Simulation summary

With HSEsol, we obtain for the Ga₄SiO₈ (001) surface (space group C2/m, #12) (15.1 Å thick layer) (remark: doubtful: it includes the strain energy of another functional's geometry) an E_surf of 1.64 J m-2. With r2SCAN meta-GGA, we obtain for the Mg₄Co (001) surface (space group C2/c, #15) (15.6 Å thick layer) (remark: doubtful: it includes the strain energy of another functional's geometry) an E_surf of 0.96 J m-2. With PBEsol+SOC, we obtain for the TaCoNi (100) surface (space group I4mm, #107) (4.7 Å thick layer) an E_surf of 3.11 J m-2. With MACE-MPA-0 (machine-learned potential), we obtain for the VIrAl₂ (110) surface (space group Fm-3m, #225) (8.5 Å thick layer) an E_surf of 1.58 J m-2. Calculations on the C14 Laves phase BaMg₂ (10-10) surface (11.3 Å thick layer) with DFT-LDA (remark: doubtful: it includes the strain energy of another functional's geometry) yield an E_surf of 0.72 J m-2. Calculations on the (11-20) surface of SrAlSiH (space group P3m1) (4.2 Å film) with r2SCAN+D3(BJ) yield an E_surf of 1.09 J m-2. With HSE06 hybrid DFT, we obtain for the Ta₂RuAl₃ (10-10) surface (space group P6₃/mmc, #194) (4.4 Å thick layer) (remark: doubtful: it includes the strain energy of another functional's geometry) an E_surf of 2.11 J m-2. With r2SCAN meta-GGA, we obtain for the BaWFeP₂ (100) surface (space group I-4m2, #119) (3.8 Å thick layer) an E_surf of 1.28 J m-2. Calculations on the Rh₃Ga₂Al₂ (0001) surface (space group R-3m, #166) (20.2 Å thick layer) with r2SCAN+SOC yield an E_surf of 1.28 J m-2. Calculations on the Ir₄Ni₅ (110) surface (space group I4/mmm, #139) (22.0 Å thick layer) with HSE06 hybrid DFT (remark: doubtful: it includes the strain energy of another functional's geometry) yield an E_surf of 2.66 J m-2. With PET-OMAD-S (machine-learned potential), we obtain for the Sc₂PdAg (110) surface (space group Fm-3m, #225) (9.4 Å thick layer) an E_surf of 1.19 J m-2. Calculations on the Hf₆Al₂N (111) surface (space group Fm-3m, #225) (15.0 Å thick layer) with r2SCAN+SOC (remark: doubtful: it includes the strain energy of another functional's geometry) yield an E_surf of 1.99 J m-2.